Q: What does DFT (r2SCAN) give for TaMoNi$_6$ in No. 25?
A: The interband ε2 (3 eV) is 27 and the interband ε2 (5 eV) is 9.6.

Task: estimate the DFT (r2SCAN) result for CaRu$_3$B$_2$ in No. 191.
Answer: interband ε2 (0.5 eV) 55, interband ε2 (0.75 eV) 50, interband ε2 (1 eV) 49, interband ε2 (1.25 eV) 37, interband ε2 (1.5 eV) 16 and interband ε2 (2 eV) 9.1